At the HSE06 level, interstitial O near the interface of amorphous Al2O3 on bixbyite In2O3(001) (7.5 Å into the bixbyite In2O3 from interface 1, bonded to 1 In + 2 O at charge +2, bonded to 4 In at charge -2) (remark: one site in one model; this method missed its lab check) shows a one third of the trace of the 17O hyperfine tensor A, atom with the most spin, charge state +1 of -52.5 MHz.
According to HSE06, O_i near the a-HfO2/a-InGaZn4O7 interface (interface 2, 1.6 Å deep in a-HfO2, charge +2 bonded to 1 O, charge -2 bonded to 1 Hf + 1 In + 2 Zn) (remark: one site in one model; its depth differs with its charge; this method missed its lab check) has a one third of the trace of the 17O hyperfine tensor A, atom with the most spin, charge state +2 of -42.8 MHz.
At the HSE06 level, O_i at the a-SiO2/a-InGaZnO4 interface (model no. 2) (5.2 Å from interface 2 in a-InGaZnO4, bonded to 1 O for q = +2 and to 1 Si + 2 Zn for q = -2) (remark: one site in one model; its depth differs with its charge; this method missed its lab check) shows a one third of the trace of the 17O hyperfine tensor A, atom with the most spin, charge state +2 of -44.1 MHz.
At the HSE06 level, O_i near the a-Al2O3/a-In3GaZn2O8 interface (site 6.2 Å deep on the a-In3GaZn2O8 side of interface 2, coordination 1 In + 2 O for q = +2, 2 In + 1 Zn for q = -2) (remark: one site in one model; the defect moves or rebonds away from this site; its depth differs with its charge; this method missed its lab check) shows a one third of the trace of the 17O hyperfine tensor A, atom with the most spin, charge state -1 of -55.8 MHz.
At the HSE06 level, O_i near the a-HfO2/a-InGa3Zn2O8 interface (0.7 Å from interface 1 in a-HfO2, bonded to 1 O for q = +2 and to 2 Hf + 2 Zn for q = -2) (remark: one site in one model; its depth differs with its charge; this method missed its lab check) shows a one third of the trace of the 17O hyperfine tensor A, atom with the most spin, charge state +1 of -50.8 MHz.
According to HSE06, Al-site Ga near the a-Al2O3/a-InGa3Zn2O8 interface (distance to interface 2 = 0.3 Å, in a-Al2O3, O coordination number 4) (remark: one site in one model; this method missed its lab check) has a one third of the trace of the 17O hyperfine tensor A, atom with the most spin, charge state +1 of -60.2 MHz.
According to HSE06, Hf-site In near the a-HfO2/a-In2O3 interface (distance to interface 1 = 1.3 Å, in a-HfO2, O coordination number 6) (remark: one site in one model; this method missed its lab check) has a one third of the trace of the 17O hyperfine tensor A, atom with the most spin, charge state 0 of -67.7 MHz.
According to HSE06, interstitial O near the interface of orthorhombic Hf0.5Zr0.5O2(100) on amorphous SiO2 (1.6 Å into the orthorhombic Hf0.5Zr0.5O2 from interface 2, bonded to 2 Hf + 1 O + 1 Zr at charge +2, bonded to 1 Hf + 2 Zr at charge -2) (remark: one site in one model; the defect moves or rebonds away from this site; this method missed its lab check) has a one third of the trace of the 17O hyperfine tensor A, atom with the most spin, charge state -1 of -40.6 MHz.
At the HSE06 level, an O vacancy with added Cl near the interface of orthorhombic HfO2(100) on amorphous SiO2 (0.3 Å into the orthorhombic HfO2 from interface 1) (remark: one site in one model; this method missed its lab check) shows a one third of the trace of the 17O hyperfine tensor A, atom with the most spin, charge state +2 of -125.2 MHz.